Calculated properties

We ran RPBE//rev-vdW-DF2 on the elementary step SiCl$_{3}$CH$_{3}$* → SiCl$_{2}$CH$_{3}$* + Cl* on the Si-terminated (210) surface of HfSi (cell with b < c < a) (remark: not checked against measurements) and found that its reaction energy with each species adsorbed separately is -1.46 eV.
When CCHC(C)CHCCHC(a) → CCHC(C)CHC(a) + CHC(a) on the ruthenium (10$\bar{1}$1) surface is calculated with harmonic transition-state theory on RPBE//rev-vdW-DF2, the log10(k$_{f}$/s⁻¹) at 200 °C is 3.0, the log10(k$_{f}$/s⁻¹) at 300 °C is 4.9, the log10(k$_{f}$/s⁻¹) at 400 °C is 6.2 and the log₁₀(k_−1/s⁻¹), reverse step, per site with θ = 1 for each reacting adsorbate, T = 300 °C is 2.5.
We ran HSE06 on r²SCAN geometries on an O atom (bonded to 1 In, 1 Ga and 1 Zn at 1.85 to 2.07 Å) in a-InGaZnO$_{4}$ cooled at a rate of 3 × 10¹² K/s (defect-free, quenched sample 3) (remark: such values missed their lab check; a learned potential made the glass) and found that its ¹⁷O QCC (C_Q) is 5.42 MHz.
When subsurface interstitial N under the stepped Ir(211) surface (1.4 N atoms/nm², most stable site 2.15 to 4.3 Å deep) is calculated with rev-vdW-DF2, the height h of N above the top atoms of the bare surface is -2.99 Å, the shortest d(N–Ir) is 1.91 Å and the q$_{Bader}$(N) is -0.81 e.
We ran CCSD(T)//ωB97X-D3(BJ) on the gas-phase dissociation Y(OMe) → Y + OCH3 (remark: not checked against measurements; an atom's spin-orbit lowering may be too small) and found that its dissociation energy at 0 K is 5.31 eV.
We ran r²SCAN-D4//ωB97X-D3(BJ) on the gas-phase dissociative electron attachment e⁻ + SiH2(OMe)2 → SiH2(OMe)⁻ + OCH3 (remark: not checked against measurements) and found that its thermochemical threshold E$_{th}$(0 K) is 3.52 eV.
When the appearance of O⁺ from gaseous TiOBr under electron impact (co-products: TiBr + 2 e⁻) is calculated with r²SCAN-D4//ωB97X-D3(BJ) (remark: not checked against measurements), the thermochemical threshold E$_{th}$(0 K) is 20.77 eV.
When one C atom on free-standing monolayer h-BN with a divacancy (at the transition state for passing through) is calculated with rev-vdW-DF2 on r²SCAN+rVV10 geometries (remark: the top is a crossing of two spin states, not a saddle), the total magnetic moment is 2 μB.
We ran optB86b-vdW on a stack of MoS2, WS2 and WS2 (bottom to top) in AbA BcB CaC stacking (sites lettered from the bottom, anions in capitals, strained to a common lattice) (remark: not checked against measurements) and found that its VB edge position relative to E$_{vac}$ on the upper side is -5.467 eV and its E$_{C}$ − E$_{vac}$,top is -4.457 eV.
We ran r²SCAN ΔSCF on r²SCAN+rVV10 geometries on a Se atom (in C6H17HfN2Se; bonded to H and Hf; accepting an H bond from O) of the adsorbed product of the step O-Hf(NEtMe)3* + H2Se → O-Hf(NEtMe)2(SeH)* + HNEtMe (earlier: Hf(NEtMe)4 binds at O-H and loses NEtMe as HNEtMe) on hydroxylated α-cristobalite SiO$_{2}$(101) (single silanols, 4.9 OH/nm²) (coverage 0.61 per nm²) (remark: its lab check passed, but had no case like this; its calibration, in a metal, may not carry over; the product may have lower forms) and found that its E$_{B}$(Se 3d5/2) (adsorbate-free surface E$_{vac}$ = 0, calibrated to one experimental line) is 59.95 eV.
When the reaction HfCl4 → HfCl3* + Cl* at a full inhibitor layer of trimethoxy(phenyl)silane (bound by SiPh(OMe)3 + H* → SiC8H11O2* + CH4O; 2.5 per nm²) on amorphous HfO$_{2}$ surface with an OH density of 6.7 nm⁻² (1.19 nm² cell, gas at 10 Pa) is calculated with transition-state theory on rev-vdW-DF2//r²SCAN+rVV10 (remark: not checked against measurements; an unconfirmed saddle; one patch of a glass that a learned potential made; the product can fall back, so it assumes a further step that takes 1 s; with estimated vibrations), the common logarithm of the net per-site reaction rate in s⁻¹ at 150 °C, competition from other reactions ignored is -24.4, the common logarithm of the net per-site reaction rate in s⁻¹ at 250 °C, competition from other reactions ignored is -22.3 and the common logarithm of the net per-site reaction rate in s⁻¹ at 350 °C, competition from other reactions ignored is -20.8.
We ran rev-vdW-DF2 on the SiF$_{2}$ adsorbate on (021)-oriented C49 TiSi$_{2}$ terminated by its Si plane (lattice constants a < c < b) and found that its shortest Si-Si bond length at the adsorbate/surface interface is 2.38 Å and its d(F–Si) in the adsorbate is 1.61 Å.